Crystal  Symmetry  Case  Theory  Remark  Result
triclinic Ti15Sn4WO40 (110) surface  P1  -  r²SCAN  -  surface energy γ 0.99 J m-2
W2MoSn  P4/nmm  -  r²SCAN  -  crystal density 13.91 g cm⁻³; signed distance to the hull of all other phases (positive above) 163 meV/atom; crystal binding energy relative to isolated atoms 6.05 eV/atom; total density of states (TDOS) at E_F 0.37 per eV per atom
orthorhombic LaY3Hf3N8  Cmc21  -  a learned potential, on a structure that the potential relaxed and DFT didn't  -  MLIP-relaxed volume (no DFT relaxation) 13.73 Å3/atom; formation energy from a machine-learning potential on its own relaxed structure without DFT relaxation -1.834 eV/atom; energy relative to competing phases from a machine-learning potential, on a geometry optimized with the potential but not with DFT 26 meV/atom
tetragonal MgSnBi2  I-42d  -  r²SCAN+rVV10  -  bulk modulus B_0 36 GPa
Lu2YN3  Immm  -  r²SCAN  -  average volume per atom 13.8 Å3/atom
tetragonal Zr4NbC5  I4/mmm  -  r²SCAN  -  net magnetic moment μ 0.00 μ_B/atom
ThCoGeN  P4/nmm  elements: metals  r²SCAN  another defect is cheaper  lowest antisite pair formation energy 2.56 eV
tetragonal ScZr5Ru8Bi2 (112) surface  P4/mmm  -  r²SCAN+rVV10  -  surface energy γ 2.19 J m-2
orthorhombic LaRu2SbN  Cmcm  -  r²SCAN  -  crystal density 8.78 g cm⁻³; signed distance to the hull of all other phases (positive above) 64 meV/atom; crystal binding energy relative to isolated atoms 5.42 eV/atom; total density of states (TDOS) at E_F 0.34 per eV per atom
tetragonal ScW2Mo  P4/nmm  -  r²SCAN  -  rigidity modulus 82 GPa; Young's modulus 209 GPa
VMnCo3Si  R3m  -  r²SCAN  -  maximum atomic magnetic moment μ_max 3.64 μB; saturation magnetic polarisation J_s 0.99 T; magnitude of the spin polarisation P at the Fermi energy 49 %
monoclinic Ba3LaPd4  P21/m  -  r²SCAN  -  rigidity modulus 15 GPa; Young's modulus 39 GPa